Formula & Case & Theory & Remark & Electric quadrupole coupling constant C_Q of the O-17 nucleus [MHz] \\
\hline
amorphous 3:1:2 indium-gallium-zinc oxide & O atom (bonded to 2 Ga and 1 Zn; 3.09 Å from the defect) at interstitial H (charge -1; as a hydroxyl; nearest metals In at 2.7 Å, In at 2.8 Å, In at 2.8 Å, Ga at 2.9 Å and Zn at 3.3 Å) & LAK on r2SCAN geometries & such values missed their lab check; a learned potential made the glass; it may ionize in a larger cell; metals trap two of the electrons, and in HSE06 such forms are almost never as stable as charge +1 & 4.44 \\
InGaZnO$_{4}$ (amorphous, quench rate = 270 K/ps) & O atom (bonded to 1 In and 2 Ga; to 2 In and 2 Ga without the defect; 3.79 Å from the defect) at interstitial H (charge -1; as a hydroxyl; nearest metals Ga at 2.2 Å, In at 2.6 Å, In at 2.6 Å, Zn at 2.9 Å and In at 3.4 Å) & HSE06 on r2SCAN geometries & such values missed their lab check; a learned potential made the glass; it may ionize in a larger cell; metals trap two of the electrons, and in HSE06 such forms are almost never as stable as charge +1 & 4.90 \\
amorphous In-Ga-Zn oxide (In:Ga:Zn = 4:2:3) & O atom (bonded to 2 In and 2 Zn; 3.02 Å from the defect) at an O vacancy holding one H (charge +1; as H on metal; the missing O was bonded to 2 In and 1 Ga; nearest metals Ga at 1.6 Å, In at 2.1 Å, In at 2.9 Å, In at 3.1 Å and Ga at 3.2 Å) & LAK on r2SCAN geometries & such values missed their lab check; a learned potential made the glass & -3.15 \\
amorphous 1:1:4 indium-gallium-zinc oxide & O atom (bonded to 4 Zn at 1.98 to 2.00 Å), melt-quench model no. 4, without defects & LAK on r2SCAN geometries & such values missed their lab check; a learned potential made the glass; the sign means little, as η is near 1 & 1.73 \\